DFT results

compound, symmetry, system, method, "lowest phonon frequency (over a small supercell's wavevectors without the translations, negative if imaginary, at 10% tensile strain) [THz]", "lowest phonon frequency (over a small supercell's wavevectors without the translations, negative if imaginary, at 12.5% tensile strain) [THz]"
TaAl3, I4/mmm, "D022 structure, under a constant hydrostatic pressure of 4 GPa, in tension along [100], other stresses relaxed, stress and strain counted from the hydrostatic state", r²SCAN, 2.19, 1.39